First-principles data

LaCoGe2(0 0 1) slab [No. 63], 6.3 Å thick film | PBEsol | surface energy: 1.33 J/m2
HfZrSn2S8 [No. 12] | HSE06@PBE | calculated band gap: 1.18 eV
HfPt6Cu [P4/mmm], Mn substituting for Cu, 1 in 4 | r2SCAN | lattice constant a: 3.952 Å | lattice constant c: 7.849 Å | mean distance from the doped site to its 12 nearest neighbours: 2.778 Å | change in volume per atom: 0.470 %
MgZn5O6(1 0 0) slab [No. 12], 19.1 Å thick film | LDA (remark: doubtful: it includes the strain energy of another functional's geometry) | surface energy: 1.00 J/m2
In3AlAs4 [R-3m], Pb substituting for In (site 2 of 2), 1 in 12 | HISS | density of states within about 0.4 eV of the Fermi level: 0.363 states/eV per atom
Ba3Fe2O5Br2 [No. 199], O-site N (N_{O}) (4-fold site), 1 of 10 replaced | PBEsol (remark: not the ground state) | net spin moment of the cell: 15 μB | largest spin moment on one atom: 3.438 μB
Pd7Al3 [No. 2] | HSE06 | density of states within about 0.4 eV of the Fermi level: 0.228 states/eV per atom
ScIn3GaN5 [No. 160], neutral vacancy on the N sublattice (V_{N}) (next to 1 Ga and 3 In), supercell of 30 atoms | r2SCAN | mean outward shift of the defect site's first shell of neighbours: -0.046 Å | largest shift of a host atom: 0.179 Å
Pd6Cu2Ge [No. 12], Ge-site Bi (Bi_{Ge}), 1 of 4 replaced | PBEsol | substitution energy: 1.15 eV
Mg4VO5(0 0 1) slab [No. 87], 8.5 Å thick film | PBEsol+DMFT (remark: not the ground state) | largest lasting moment of a d shell in the paramagnet: 2.940 μB | largest instantaneous moment of a d shell: 3.000 μB
ZrIn2Ga(1 0 0) slab [No. 139], 6.1 Å thick film | PET-OMAD-S (machine-learned potential) | surface energy: 1.28 J/m2
Si3Ge2Sn [No. 119] | PBEsol | shear modulus (Hill average): 45.39 GPa | Young's modulus (Hill average): 113.0 GPa | elastic constant C11: 138.7 GPa | elastic constant C12: 33.11 GPa | elastic constant C13: 50.08 GPa
manganese tetraboride, thin film exposing the (010) face, approximately 11 Å thick | PBEsol | lattice constant a: 2.918 Å | lattice constant b: 4.566 Å | mean distance to the nearest neighbour: 1.750 Å | height between the outermost atoms: 10.02 Å
Ni3AgCo2Sn2 [No. 6] | PBEsol | density of states within about 0.4 eV of the Fermi level: 1.012 states/eV per atom | spin polarisation near the Fermi level: -40.32 % | largest spin moment on one atom: 1.024 μB
cerium monoxide(0 0 1) slab [No. 225], 14.8 Å thick film | r2SCAN+D3(BJ) (remark: doubtful: it includes the strain energy of another functional's geometry) | surface energy: 1.47 J/m2
Co6Al5Ge [Cmmm] | PBEsol | lattice constant a: 4.003 Å | lattice constant b: 12.01 Å | lattice constant c: 5.642 Å | density: 6.871 g/cm³ | mean distance to the nearest neighbour: 2.432 Å | shortest distance between two atoms: 2.422 Å
Ta3Ru [No. 223], Ru-site Pd (Pd_{Ru}), 1 of 8 replaced | vdW-DF3-opt2 | density of states within about 0.4 eV of the Fermi level: 0.641 states/eV per atom
Ca6In2O [No. 225], O-site N (N_{O}), 1 of 4 replaced | PBEsol (remark: doubtful) | density of states within about 0.4 eV of the Fermi level: 0.726 states/eV per atom
Y3Sc7, (100) film, about 8 Å thick ({110} on the underlying cubic axes), with Ti for the outermost Sc | PBEsol | density of states within about 0.2 eV of the Fermi level: 1.848 states/eV per atom | spin polarisation near the Fermi level: -1.26 % | largest spin moment on one atom: 0.975 μB
Zn2ZrGe2(1 1 0) slab [No. 63], 11.2 Å thick film | HSE06 | work function: 4.60 eV
Sb2As2Te3 [No. 6] | optB88-vdW | density of states within about 0.4 eV of the Fermi level: 0.175 states/eV per atom
Ru7Ge2Si5 [No. 123] | WC | density of states within about 0.4 eV of the Fermi level: 0.182 states/eV per atom
Sc2Ir3Rh3B4 [P2/m], Au substituting for Rh (site 1 of 3), 1 in 6 | PBEsol | density of states within about 0.4 eV of the Fermi level: 0.401 states/eV per atom
Ti4RhAg, (110) film, about 8 Å thick, with Ir for the outermost Rh | PBEsol | magnetic moment: 0.24 μB/atom
Mo2SSe3 [No. 25], neutral vacancy on the S sublattice (V_{S}), relative to the pure elements, supercell of 48 atoms | r2SCAN+rVV10 | formation energy: 3.43 eV
La3CoGa3Sn2 [No. 189] | PET-OMat-S (machine-learned potential) | bulk modulus: 61 GPa
Cd5Hg3Se4Te4 [Pm], Ga substituting for Hg (site 1 of 3), 1 in 6 | LDA | calculated gap between filled and empty levels: 0.000 eV
Cs2ThI6(1 1 1) slab [No. 225], 6.9 Å thick film | HSE03 | calculated smallest direct gap: 4.059 eV
Zr4CoGa(1 0 1) slab [No. 124], 8.3 Å thick film | vdW-DF-C09 (remark: doubtful: it includes the strain energy of another functional's geometry) | surface energy: 2.13 J/m2
tungsten(IV) oxide [No. 225] | HSE12s | calculated band gap: 0.00 eV
Ga4BAs5 [No. 160], neutral vacancy on the Ga sublattice (V_{Ga}) (site 1 of 4), relative to the pure elements, supercell of 40 atoms | PBEsol+D3(BJ) (remark: doubtful: it includes the strain energy of another functional's geometry) | formation energy: 2.68 eV
Ti4GeN2 [No. 63], Ti-site Sn (Sn_{Ti}) (14-fold site), 1 of 24 replaced | r2SCAN | lattice constant a: 3.140 Å | lattice constant b: 10.30 Å | lattice constant c: 10.83 Å | mean distance from the doped site to its 2 nearest neighbours: 2.306 Å | change in volume per atom: 1.596 %